r2SCAN+rVV10 predicts that rock-salt CaO with 2 Zn for Ca in 16 formula units (one quasi-random cell, stress-free, space group Fmm2, pseudocubic axes a ≤ b ≤ c) (remark: not checked against measurements; functionals disagree on whether it's polar; includes local shifts around the defects) has a polar displacement parallel to a averaged over calcium sites of 0.000 angstrom, a site-averaged Ca polar displacement δb of 0.001 angstrom, a c component of the average Ca polar displacement of 0.001 angstrom and a polarization P from ionic displacements and formal charges of 0.3 μC/cm².